formula & symmetry & system & method & remark & result \\
\hline
cubic LaN(100)/cubic AlP(110) & - & - & r2SCAN+rVV10 with HSE06 band edges & - & valence offset (film less substrate) -0.459 eV; conduction offset (film less substrate) -2.08 eV \\
face-centered cubic Pt(110)/rhombohedral NaErS$_{2}$(10$\bar{1}$4), coincidence cell 2 & - & - & r2SCAN+rVV10 & - & shortest distance across 2.31 Å; interface dipole 1.70 eV \\
film of tetragonal MnGa(110) on cubic AlP(110), coincidence cell 2 & - & - & r2SCAN+rVV10 with HSE06 band edges & this method failed a lab check: a barrier's change between two metals on one substrate & electron barrier 0.668 eV; hole barrier 1.60 eV \\
Ga$_{0.1875}$In$_{0.8125}$As/Al$_{0.1875}$In$_{0.8125}$P heterostructure, (001) orientation, at the in-plane lattice constant of InP & - & - & HSE06 + spin-orbit coupling & - & electron barrier from the first layer into the second 0.674 eV; hole barrier from the first layer into the second 0.580 eV; theoretical first layer's gap 0.421 eV; theoretical second layer's gap 1.68 eV \\
SrNi$_{5}$P$_{2}$ & Immm & compare: mixture & RPBE & - & volume in RPBE 14.36 Å³ per atom; formation energy in RPBE -0.529 eV per atom; largest moment on an atom in RPBE 0.00 μB \\
orthorhombic antiperovskite Ba$_{3}$GeO(010)/tetragonal Sr$_{4}$As$_{2}$O(001) & - & - & r2SCAN+rVV10 & - & work of separation 0.731 J/m²; shortest distance across 2.32 Å; interface dipole -0.461 eV \\
monoclinic XeF$_{3}$(10$\bar{1}$)/cubic BaF$_{2}$(111) & - & - & r2SCAN+rVV10 with HSE06 band edges & - & valence offset (film less substrate) -0.00795 eV; conduction offset (film less substrate) -4.61 eV \\
P63mc AlN(10-10) on Ia-3 AgSbF6(100) & - & - & r2SCAN+rVV10 & - & work of separation 1.12 J/m²; shortest distance across 1.94 Å; interface dipole 0.526 eV \\
V$_{5}$Se$_{4}$ & I4/m & NSP calculation & r²SCAN & - & energy of formation -0.73 eV/atom \\
cubic SrMg(110)/fcc Ni(111), coincidence cell 2 & - & - & r2SCAN+rVV10 & - & work of separation 2.46 J/m²; shortest distance across 2.52 Å; contact potential -2.10 eV \\
P63/mmc WSe2(0001) on Fm-3m GeTe(111) & - & - & r2SCAN+rVV10 with HSE06 band edges & - & valence offset (film less substrate) -0.633 eV; conduction offset (film less substrate) 0.501 eV \\
Au/InGaP$_{2}$(110) interface & - & - & r²SCAN & - & interface energy 0.480 J/m² \\
cubic Cu$_{3}$TaSe$_{4}$(110)/monoclinic Cu$_{2}$GeSe$_{3}$(010) & - & - & r2SCAN+rVV10 with HSE06 band edges & - & valence offset (film less substrate) -0.0917 eV; conduction offset (film less substrate) 1.82 eV \\
half-Heusler TaRuSb(110)/orthorhombic GeS(100) & - & - & r2SCAN+rVV10 with HSE06 band edges & - & valence offset (film less substrate) 0.554 eV; conduction offset (film less substrate) 0.112 eV \\
vertical InSe/PtO$_{2}$ heterostructure of monolayers & - & - & r2SCAN+rVV10 with HSE06 band edges & - & electron barrier from the lower sheet into the upper 0.635 eV \\
orthorhombic BaZnF$_{4}$(010)/tetragonal ZnSnAs$_{2}$(110) & - & - & r2SCAN+rVV10 & - & work of separation 0.576 J/m²; shortest distance across 2.27 Å; interface dipole -1.06 eV \\
cubic NaBr(100)/cubic ZnSe$_{2}$(100) & - & - & r2SCAN+rVV10 & - & work of separation 0.214 J/m²; shortest distance across 3.18 Å; interface dipole -0.214 eV \\
La on SiGe(110) & - & - & r2SCAN with HSE06 band edges & - & electron barrier 0.754 eV; hole barrier 0.280 eV \\
interface between Ni(001) and B$_{2}$O$_{3}$(01$\bar{1}$1) (trigonal boria structure) & - & - & r2SCAN+rVV10 & - & spacing 1.89 Å \\
AlP/AlAs on AlAs0.25P0.75(001) & - & - & HSE06 + spin-orbit coupling & - & electron barrier from the first layer into the second 0.211 eV; hole barrier from the first layer into the second -0.613 eV; theoretical first layer's gap 2.15 eV; theoretical second layer's gap 1.75 eV \\
film of tetragonal TiAl$_{3}$(001) on rhombohedral CuGaO$_{2}$(01$\bar{1}$2) & - & - & r2SCAN+rVV10 with HSE06 band edges & this method failed a lab check: a barrier's change between two metals on one substrate & electron barrier 1.19 eV; hole barrier 1.25 eV \\
orthorhombic ScAlN$_{2}$(110) [wurtzite (10-10)]/cubic SrTiO$_{3}$(110) & - & - & r2SCAN+rVV10 with HSE06 band edges & - & valence offset (film less substrate) 1.67 eV; conduction offset (film less substrate) 2.54 eV \\
film of face-centered cubic Pd(100) on tetragonal PtS(101) & - & - & r2SCAN+rVV10 with HSE06 band edges & this method failed a lab check: a barrier's change between two metals on one substrate & electron barrier 0.799 eV; hole barrier 0.767 eV \\
Pm-3m RbAu(110) on Fm-3m Mg2Sn(110) & - & - & r2SCAN+rVV10 with HSE06 band edges & - & valence offset (film less substrate) -0.609 eV; conduction offset (film less substrate) -0.470 eV \\
trigonal HfS$_{2}$(0001)/zircon-type ThSiO$_{4}$(100) & - & - & r2SCAN+rVV10 with HSE06 band edges & - & valence offset (film less substrate) 1.16 eV; conduction offset (film less substrate) -3.80 eV \\
trigonal BaMg$_{2}$Bi$_{2}$(0001)/hexagonal WS$_{2}$(0001) & - & - & r2SCAN+rVV10 with HSE06 band edges & - & valence offset (film less substrate) 1.70 eV; conduction offset (film less substrate) 0.765 eV \\
vertical ZrS$_{2}$/PdSe$_{2}$ heterostructure of monolayers & - & - & r2SCAN+rVV10 & - & binding energy 14.1 meV/Å²; spacing 3.21 Å; interface dipole 0.142 eV \\
orthorhombic Ca$_{2}$Ge(011)/orthorhombic Ca$_{2}$Si(011), coincidence cell 3 & - & - & r2SCAN+rVV10 with HSE06 band edges & - & valence offset (film less substrate) 0.0586 eV; conduction offset (film less substrate) 0.0768 eV \\
face-centered cubic Pd(111)/monoclinic Nb$_{2}$O$_{5}$(100) & - & - & r2SCAN+rVV10 & this method failed a lab check: work of separation & work of separation 1.27 J/m² \\
cubic CsPbF$_{3}$(110)/orthorhombic Ag$_{2}$GeO$_{3}$(001) & - & - & r2SCAN+rVV10 & - & work of separation 0.871 J/m²; shortest distance across 2.16 Å; interface dipole -1.51 eV \\
hexagonal BN(0001)/orthorhombic BaPdS$_{2}$(010) & - & - & r2SCAN+rVV10 with HSE06 band edges & - & valence offset (film less substrate) -2.65 eV; conduction offset (film less substrate) 1.67 eV \\
cubic GeTe(100)/tetragonal SnO$_{2}$(100) & - & - & r2SCAN+rVV10 with HSE06 band edges & - & valence offset (film less substrate) 3.79 eV; conduction offset (film less substrate) 1.21 eV \\